First-principles data

Li6CdCl8 (Fm-3m) was studied in PW91+U, where its calculated bandgap energy equals 4.19 eV.
Within MS2, tetragonal KBiHf2O6 (P4/mmm) is found to have a calculated bandgap energy of 2.34 eV.
monoclinic Mn2IrPd (C2/m) was studied in PBEsol, where its calculated bandgap energy equals 0.00 eV.
Within HSE06, trigonal AlCu2InO4 (P-3m1) (-0.8% biaxial strain parallel to (0001)) is found to have a calculated bandgap energy of 2.13 eV.